| crystal | symmetry | functional | remark | formation energy [eV/atom] |
|---|---|---|---|---|
| tetragonal silver chromium bismuth bromide AgCr₂BiBr₈ | I422, #97 | DFT-HSE06 | not the ground state | -0.86 |